Ca2Cu5Au5 (space group Pmmm) / r²SCAN / mean interband ε2 from 800 to 2500 nm 23
Y3CuGa3Si2 (space group P-62m, #189) / r²SCAN / mean interband ε2 from 800 to 2500 nm 32
MgRh5Ga4 (space group P4/mmm, #123) / r²SCAN / mean interband ε2 from 800 to 2500 nm 23
LaAgSn2 (space group Cmcm) / r²SCAN / mean interband ε2 from 800 to 2500 nm 37
Zr2Fe2Ir2GaAl (space group P-4m2, #115) / r²SCAN / mean interband ε2 from 800 to 2500 nm 31
SrY3Pt8 (space group P3m1, #156) / r²SCAN / mean interband ε2 from 800 to 2500 nm 43
Ta2WSi6 (space group C222, #21) / r²SCAN / mean interband ε2 from 800 to 2500 nm 19
Zr6AlC4 (space group Cmcm, #63) / r²SCAN / mean interband ε2 from 800 to 2500 nm 24
NbAgGa2 (space group P4/mmm) / r²SCAN / mean interband ε2 from 800 to 2500 nm 15
Hf5SnSb2 (space group I4/mcm, #140) / r²SCAN / mean interband ε2 from 800 to 2500 nm 35
Ho3Cu4Si4 (space group Immm, #71) / r²SCAN / mean interband ε2 from 800 to 2500 nm 19
Mo4InAlC2 (space group P-6m2) / r²SCAN / mean interband ε2 from 800 to 2500 nm 26
BaAl2Si2 (space group I4/mmm, #139) / r²SCAN / mean interband ε2 from 800 to 2500 nm 9.6
Au2ZrSn (space group P4/mmm, #123) / r²SCAN / mean interband ε2 from 800 to 2500 nm 26
americium disilicide (AmSi2) (space group I4_1/amd, #141) / r²SCAN / mean interband ε2 from 800 to 2500 nm 40
Sc2WB6 (space group P6/mmm) / r²SCAN / mean interband ε2 from 800 to 2500 nm 33
Y3CoAl3Si2 (space group P-62m) / r²SCAN / mean interband ε2 from 800 to 2500 nm 15
ZrRh4Zn2Al (space group P4/mmm, #123) / r²SCAN / mean interband ε2 from 800 to 2500 nm 25
Hf2CAs (space group R3m) / r²SCAN / mean interband ε2 from 800 to 2500 nm 8.2
TiNbMn4 (space group R3m, #160) / r²SCAN / mean interband ε2 from 800 to 2500 nm 41
ZrAl3-type Pd3Tl (space group I4/mmm, #139) / r²SCAN / mean interband ε2 from 800 to 2500 nm 62
Mo4Al3 (space group I4/mmm, #139) / r²SCAN / mean interband ε2 from 800 to 2500 nm 27
SrMg2InSi (space group I4mm, #107) / r²SCAN / mean interband ε2 from 800 to 2500 nm 9.5
Y3Cu4Si4 (space group Immm, #71) / r²SCAN / mean interband ε2 from 800 to 2500 nm 18
CaRh2In2 (space group P4/mbm, #127) / r²SCAN / mean interband ε2 from 800 to 2500 nm 22
Sr2Cu3GaGe4 (space group P-4m2, #115) / r²SCAN / mean interband ε2 from 800 to 2500 nm 21
Pr2Mo2C3 (space group P2_1/c, #14) / r²SCAN / mean interband ε2 from 800 to 2500 nm 29
ZrAgZnSn (space group Pmmm, #47) / r²SCAN / mean interband ε2 from 800 to 2500 nm 18
NbCuGe2 (space group P4/nmm, #129) / r²SCAN / mean interband ε2 from 800 to 2500 nm 26
TaNiIrPt (space group I-4m2, #119) / r²SCAN / mean interband ε2 from 800 to 2500 nm 33
BaHfBi2 (space group R-3m, #166) / r2SCAN+rVV10 / mean interband ε2 from 800 to 2500 nm 17
MgTaSn (space group P4/nmm) / r²SCAN / mean interband ε2 from 800 to 2500 nm 14